r2SCAN+rVV10 gives trigonal TlPdInCl6 (P312) an in-plane electron effective mass m*_ab of 6.3 mₑ and a m_e*[001] of 5.8 mₑ. r2SCAN shifted to the HSE06 gap with spin–orbit coupling gives monoclinic Pb2ThCl8 (Cm) a static refractive index n(0) of 2.08, an optical dielectric constant of 4.33, a RI at 589 nm of 2.16, a zero-frequency electronic birefringence Δn(0) of 0.195, a birefringence value (Δn) at λ = 589 nm of 0.223 and a constringence of 19. r2SCAN predicts that Cu3PSe4 (P-43m) has a reflectivity (450 nm) of 34 %, a reflectivity (550 nm) of 35 %, a reflectivity (633 nm) of 34 % and a reflectivity (650 nm) of 34 %. r2SCAN predicts that orthorhombic CaPd2Sb (Pnma) has a reflectivity (450 nm) of 48 %, a reflectivity (550 nm) of 51 %, a reflectivity (633 nm) of 50 % and a reflectivity (650 nm) of 50 %. HSE06 gives monoclinic potassium hexachlorotungstate(IV) (C2/m) a calculated bandgap energy of 1.3 eV. r2SCAN gives Sr2Mg6Zn (C2/m) a shear modulus of 15.2 GPa, an elastic modulus (E) of 39.0 GPa, a Poisson's ratio of 0.29, a D_calc of 2.58 g cm⁻³, a B of 30.4 GPa and a universal anisotropy index A^U of 0.67. r2SCAN gives CaIrGa2Al2 (Pmma) a plasma frequency of 3.81 eV, a Fermi velocity v_F (rms) of 6.92 ×10⁵ m/s, a ρ·λ of 24.9 ×10⁻¹⁶ Ω m², a lowest free-carrier plasma energy of 3.20 eV, a maximum plasma frequency of 4.63 eV and an electrical resistivity times electron mean free path (ρ·λ) for transport along the best axis of 17.9 ×10⁻¹⁶ Ω m². r2SCAN predicts that titanium dioxide-B has a pressure coefficient of the band gap dE_g/dP of 16.0 meV/GPa, a calculated ∂E_g/∂(ln V) of -3.19 eV, a calculated dE_g^dir/d ln V of -3.45 eV and a B of 199 GPa. Measurements on TiO2 (rutile, P42/mnm) find a pressure slope of the gap of 11.9 meV/GPa (298 K, indirect edge, wavelength-modulated absorption) and a bulk modulus of 209 GPa (from high-pressure experiments). r2SCAN+rVV10 predicts that Tl3ThNp2Te6 (C2/m) has a Th–Te nearest-neighbor distance of 3.15 Å, a Np–Te nearest-neighbor distance of 3.17 Å and a Tl–Te nearest-neighbor distance of 3.42 Å. r2SCAN+rVV10 predicts that cubic Cs2KIrI6 (Fm-3m) has an E_hull of 62 meV atom⁻¹, an energy of cohesion of 2.96 eV atom⁻¹, a D_calc of 4.98 g cm⁻³ and a DFT+SOC formation energy of -1.058 eV atom⁻¹. r2SCAN gives YSc2Cu4Ge4 (Immm) a heat of formation of -0.6 eV atom⁻¹. r2SCAN predicts that tetragonal Ag2MnGeS4 (I-4) has a basal-plane hole effective mass of 2.4 mₑ and a hole effective mass along the c axis of 4.9 mₑ. r2SCAN gives rhombohedral Sc2Ni9In (R-3m) a 3d orbital population per Sc atom (occupied states) of 1.9, a Sc 3d-band center vs. E_F (occupied states) of -2.49 eV, a 3d orbital population per Ni atom (occupied states) of 8.9, a Ni 3d-band center vs. E_F (occupied states) of -2.06 eV, a 5s orbital population per In atom (occupied states) of 1.3 and an In 5s-band center vs. E_F (occupied states) of -6.47 eV. r2SCAN gives hexagonal CaLaPt8Ga2 (P6/mmm) an Im ε_inter at ħω = 3 eV of 13 and an Im ε_inter at ħω = 5 eV of 5.8. r2SCAN+rVV10 predicts that tetragonal Ca11Bi10 (I4/mmm) has a N(E_F) of 0.26 per eV per atom. r2SCAN predicts that tetragonal Rh5Zn2SiB2 (P4/mbm) has a principal component of the electric field gradient at the boron site of -0.24 ×10²¹ V/m², a quadrupole asymmetry parameter for boron of 0.94, a magnitude of C_Q(B) of 0.237 MHz and a max. NQR freq. (B) of 0.135 MHz. r2SCAN predicts that orthorhombic Ag5S (Cmmm) has a volume-normalised absorption cross-section of a small spherical particle in water over 400–700 nm of 21 μm²/μm³ and a volume-normalised absorption cross-section of a small spherical particle in water over 700–1350 nm of 7.9 μm²/μm³. r2SCAN gives Ni2In-type calcium hydride (P63/mmc) a basal-plane hole effective mass of 0.19 mₑ and a hole effective mass along the c axis of 2.9 mₑ. r2SCAN shifted to the HSE06 gap gives CsGdP4O12 (P21/c) a static refractive index n(0) of 1.60, an optical dielectric constant of 2.56, a RI at 589 nm of 1.61, a zero-frequency electronic birefringence Δn(0) of 0.007, a birefringence value (Δn) at λ = 589 nm of 0.008 and a constringence of 92. r2SCAN+U gives trigonal CsCaNpBr6 (P-31c) an E_hull of 25 meV atom⁻¹ and a D_calc of 3.74 g cm⁻³. r2SCAN predicts that monoclinic Y3Ni4In2 (C2/m) has a 4d orbital population per Y atom (occupied states) of 2.1, an Y 4d-band center vs. E_F (occupied states) of -2.17 eV, a 3d orbital population per Ni atom (occupied states) of 8.9, a Ni 3d-band center vs. E_F (occupied states) of -1.80 eV, a 5s orbital population per In atom (occupied states) of 1.2 and an In 5s-band center vs. E_F (occupied states) of -6.39 eV. r2SCAN gives cubic CaLaCuAl (F-43m) a Ca–Al nearest-neighbor distance of 3.21 Å, a Ca–Cu nearest-neighbor distance of 3.21 Å and a La–Cu nearest-neighbor distance of 3.21 Å. r2SCAN+U gives tetragonal Ac2MnScO6 (P4/mmm) a net magnetic moment μ of 0.4 μ_B/atom. r2SCAN gives tetragonal CeRuPO (P4/nmm) a partial DOS of Ce 5d states at E_F per eV and Ce atom of 0.12, a partial DOS of Ce 4f states at E_F per eV and Ce atom of 1.90, a partial DOS of Ru 4d states at E_F per eV and Ru atom of 0.34, a partial DOS of P 3p states at E_F per eV and P atom of 0.094 and a partial DOS of O 2p states at E_F per eV and O atom of 0.032.